According to ωB97X-D3(BJ), the reactant complex of the gas-phase protolysis Ti(CH3CH(CH3)O)4 + HI → Ti(CH3CH(CH3)O)3I + CH3CH(CH3)OH (spin singlet) has a r(H–O) for the bond made in the reaction of 1.07 Å and a Mayer bond order of the H–O bond formed in the reaction of 0.62.